First-principles data

According to GGA-PBEsol, SrMgGe (#216) (remark: doubtful) has an average ε_∞ of 14.54 and a polarization-averaged long-wavelength refractive index of 3.812.

In the lab, NaI (Fm-3m) shows a refractive index of 1.85 (298 K, Tl-activated). In the lab, NaI (NaCl structure, Fm-3m) shows an electronic permittivity of 2.91 (square of refractive index). At the GGA-PBEsol level, NaI (Pm-3m) shows an average ε_∞ of 3.853, a polarization-averaged long-wavelength refractive index of 1.963 and a birefringence (n_e − n_o) of 0.000.